Task: estimate the HSE06 on r2SCAN+rVV10 geometries result for the polar Pca2₁ phase of HfO2 with 3.12 cat.% Si and 3.12 cat.% Ce (stress-free, one quasi-random Hf30SiCeO64 cell, lowest unconstrained path found for polarization reversal in 32 formula units) (remark: the saddle is unconfirmed).
Answer: calculated band gap (at the transition state) 4.14 eV

Q: What does r2SCAN+rVV10 give for the etch step *ZrCl + HCl(g) → *ZrCl-Cl + H (on 1 O), where Cl is shared with Zr (HCl splitting its H-Cl bond; once the site has reacted with 1 HCl) on bare monoclinic ZrO2(001) (1.07 nm² cell) (remark: the surface is metastable, as it has a lower form; charges from the smooth valence density)?
A: The total Bader charge of the gas-derived atoms in the adsorbed product state is -0.02 e.

Task: estimate the r2SCAN meta-GGA result for diamond (Fd-3m) with 3.12% of the C atoms replaced by Sb (5.5×10²¹ cm⁻³) (periodic array of neutral dopants, at the undoped r2SCAN lattice).
Answer: mean linear strain ε_lin if the fixed-cell constraint were released 3.464 % and linear lattice dilation per unit dopant density 6.25 Å3

Task: estimate the PBEsol at r2SCAN's lattice result for a defect pair of a Ti-for-Mg substitution and a B-for-Mg substitution in periclase (magnesium oxide) (charge +3, Cs symmetry, local vibrational mode: the highest of 4) (remark: its lab check passed, but had no case like this).
Answer: harmonic frequency 1150 cm^-1

Task: estimate the r2SCAN meta-GGA result for near-interfacial oxygen vacancy in the Al2O3/In0.5Ga0.5As(110) system (2.5 Å into the amorphous Al2O3 from interface 2, the lower (110) face of In0.5Ga0.5As against Al2O3, at a site bonded to 3 Al, Fermi level at the VBM of In0.5Ga0.5As, against O2 molecules) (remark: one site in one model; includes a wider rearrangement of the stack; not converged with the cell's size; a lower structure may be missing; not checked against measurements).
Answer: formation energy of the +2 charge state 5.73 eV

Q: What does HSE06 at r2SCAN's lattice give for the P self-interstitial in cubic gallium phosphide (charge 0, Cs symmetry, local vibrational mode: the 3rd highest of 3 found about its light atoms, mostly of atoms other than the defect's P, in a phonon gap) (remark: its lab check passed, but had no case like this)?
A: The harmonic vibrational frequency (64-site supercell, single k-point) is 306 cm^-1.

Task: estimate the rev-vdW-DF2 result for a 5-atom Re cluster on α-cristobalite SiO2(101) with 2.4 OSiMe3 and 2.4 OH per nm² (lowest form found, unreacted with the surface) (remark: the same calculation in r2SCAN+rVV10 missed its lab check; may include a change of the surface itself; an atom lies within the surface; rests on an intact structure that is metastable against reacting with the surface).
Answer: energy per metal atom referenced to the bulk phase of the metal 3.90 eV and average binding energy per atom of the supported cluster, free-atom reference (positive = bound) 4.18 eV

Q: What does HSE06 on r2SCAN geometries give for an O atom (bonded to 2 In and 1 Ga at 1.85 to 2.19 Å) in non-crystalline In–Ga–Zn oxide with [In]:[Ga]:[Zn] = 3:2:1 (defect-free, quenched sample 3) (remark: such values missed their lab check; a learned potential made the glass)?
A: The oxygen-17 quadrupolar coupling C_Q is 3.50 MHz.

Q: What does r2SCAN ΔSCF on r2SCAN+rVV10 geometries give for a surface Al atom (bonded to 4 O, and to N of the adsorbate; 1.7 Å below the adsorbate-free surface's top heavy atom) beside intact adsorbed Zr(NEtMe)4 on a-Al2O3 with OH coverage of 7.2 nm⁻² (coverage 0.45 per nm²) (remark: its lab check passed, but had no case like this; one small patch, and a learned potential made the glass; the surface is metastable, as it has a lower form; its calibration, in a metal, may not carry over; at best metastable, as a reacted form is lower; a bond of the surface opens)?
A: The Al 2p3/2 core-level binding energy (CLBE, from the surface's pre-adsorption vacuum level, aligned to one measured peak) is 79.55 eV.

Q: What does DD-PBE0 on HSE06 geometries give for a defect pair of H at an interstitial site and a La-for-Hf substitution in o-hafnium oxide (Pca21) (charge +1, spin 1/2, about C1 symmetry, nucleus: Hf with 7 O at 2.02 to 2.29 Å, 2.09 Å from the atom with the most spin) (remark: a lower, rearranged state exists; the electron may be partly the host's own; the isotropic part lacks core polarization)?
A: The isotropic hyperfine coupling constant of ¹⁷⁷Hf is -24.2 MHz and the ¹⁷⁷Hf dipolar HFC A_dip (A∥ = A_iso + 2A_dip) is -0.97 MHz.

Task: estimate the r2SCAN meta-GGA result for an O atom (bonded to 3 Ga; 3.16 Å from the defect) at interstitial H (charge +1; as a hydroxyl; nearest metals Ga at 2.3 Å, Ga at 2.4 Å, Ga at 2.7 Å, Ga at 2.7 Å and Ga at 3.0 Å) in amorphous Ga2O3 (remark: such values missed their lab check; a learned potential made the glass).
Answer: oxygen-17 quadrupolar coupling C_Q 6.33 MHz and electric-field-gradient (EFG) asymmetry η 0.26

Task: estimate the PBEsol on r2SCAN geometries result for an Si atom occupying an Ta site in amorphous TaN (mean over sites) (remark: not checked against measurements; a learned potential made the glass; only 2 sites gave a value; sites were chosen for an easy hop of the host's atom).
Answer: impurity–vacancy binding energy with a neighboring V_Ta (positive values mean attraction) 0.32 eV and ΔQ relative to Ta self-diffusion (ΔEm − Eb, vacancy mechanism, Eb > 0 for attraction) -1.44 eV